Calculations on Pd_3 on unpassivated Si(100) p(2×2) (buckled-dimer reconstruction) (best structure from the search, no reaction with the substrate) with rev-vdW-DF2 (remark: the same calculation in r2SCAN+rVV10 missed its lab check; an atom lies within the surface; includes the cost of raising sunken adatoms to the surface; the intact adatom is only metastable; rests on an intact structure that is metastable against reacting with the surface; the flat form isn't level) yield an E_b/n relative to isolated adatoms (positive = attractive) of 0.13 eV and an energy to remove one atom from the cluster as an isolated adatom of 0.33 eV.
With r²SCAN, we obtain for a Ga vacancy with added 2 H near the interface of Al₂SiO₅ on GaN(0001) (3.5 Å deep in GaN, interface 1, Ga-face (0001) GaN/Al₂SiO₅) (remark: one site in one model; a metastable level in HSE06; includes a wider rearrangement of the stack; an unsure charge correction; a broken-symmetry spin state; the same calculation in HSE06 missed its lab check) a +2/+1 CTL relative to the GaN VBM of 0.74 eV.